First-principles data

formula, symmetry, system, functional, remark, result
wurtzite AlN, -, "N_{Al} center, lowest formation energy configuration for each q", r2SCAN, not checked against measurements, lowest principal value of the elastic dipole (positive if it expands the crystal) (charge 0) -12.5 eV; middle principal value of the elastic dipole (positive if it expands the crystal) (charge 0) -12.3 eV; highest principal value of the elastic dipole (positive if it expands the crystal) (charge 0) 4.5 eV
CuAu-I ordered InGaAs2, "P-4m2, #115", "H_{i} center, atomically ordered alloy, minimum-energy site along the migration pathway", r2SCAN, a rival form or path lies close; not checked against measurements, "lowest principal value of the elastic dipole (positive if it expands the crystal) (charge +1, Fermi level at the valence band top) 3.2 eV; middle principal value of the elastic dipole (positive if it expands the crystal) (charge +1, Fermi level at the valence band top) 5.1 eV; highest principal value of the elastic dipole (positive if it expands the crystal) (charge +1, Fermi level at the valence band top) 9.3 eV"
monoclinic HfO2, "P21/c, #14", "Au_{Hf} center, lowest formation energy configuration for each q", HSE06, the supercell may bias an open shell's anisotropy; not checked against measurements, "lowest principal value of the elastic dipole (positive if it expands the crystal) (charge +2, Fermi level at the valence band top) -7.8 eV; middle principal value of the elastic dipole (positive if it expands the crystal) (charge +2, Fermi level at the valence band top) 4.4 eV; highest principal value of the elastic dipole (positive if it expands the crystal) (charge +2, Fermi level at the valence band top) 7.4 eV"
theta-Al2O3, -, "N_{O}–V_{O}, lowest formation energy configuration for each q", r2SCAN, not checked against measurements, "lowest principal value of the elastic dipole (positive if it expands the crystal) (charge -1, Fermi level at the valence band top) -2.1 eV; middle principal value of the elastic dipole (positive if it expands the crystal) (charge -1, Fermi level at the valence band top) 2.1 eV; highest principal value of the elastic dipole (positive if it expands the crystal) (charge -1, Fermi level at the valence band top) 5.1 eV"
rutile GeO2, P42/mnm, "Mo on Ge's site, in its lowest form at each charge", DD-r2SCAN, the supercell may bias an open shell's anisotropy; not checked against measurements, "lowest principal value of the elastic dipole (positive if it expands the crystal) (charge +1, Fermi level at the valence band top) 7.6 eV; middle principal value of the elastic dipole (positive if it expands the crystal) (charge +1, Fermi level at the valence band top) 8.0 eV; highest principal value of the elastic dipole (positive if it expands the crystal) (charge +1, Fermi level at the valence band top) 15.5 eV"
diamond cubic Si, "Fd-3m, #227", "As_{i} center, lowest formation energy configuration for each q", HSE06, -, lowest principal value of the elastic dipole (positive if it expands the crystal) (charge 0) 3.7 eV; middle principal value of the elastic dipole (positive if it expands the crystal) (charge 0) 7.6 eV; highest principal value of the elastic dipole (positive if it expands the crystal) (charge 0) 24.1 eV
diamond (C), -, "W_{C} center, lowest formation energy configuration for each q", HSE06, -, "lowest principal value of the elastic dipole (positive if it expands the crystal) (charge -1, Fermi level at the valence band top) 42.3 eV; middle principal value of the elastic dipole (positive if it expands the crystal) (charge -1, Fermi level at the valence band top) 42.3 eV; highest principal value of the elastic dipole (positive if it expands the crystal) (charge -1, Fermi level at the valence band top) 50.0 eV"
hcp Ru, "P63/mmc, #194", "Si_{Ru}–V_{Ru}, at the lowest point of the migration energy curve", RPBE, a rival form or path lies close; the same calculation in PBEsol missed its lab check, lowest principal value of the elastic dipole (positive if it expands the crystal) -11.5 eV; middle principal value of the elastic dipole (positive if it expands the crystal) -9.6 eV; highest principal value of the elastic dipole (positive if it expands the crystal) -6.4 eV